Calculated properties

Task: estimate the DFT-r2SCAN result for TiBr₂Cl₂ (space group C2, No. 5) (remark: doubtful: it includes the strain energy of another functional's geometry).
Answer: formation enthalpy -1.64 eV/atom

Task: estimate the DFT (LDA) result for an ultrathin sheet of BiSbSe₂Te (space group R3m, No. 160) (1-layer-thick film) (remark: doubtful: it includes the strain energy of another functional's geometry).
Answer: formation enthalpy -0.17 eV/atom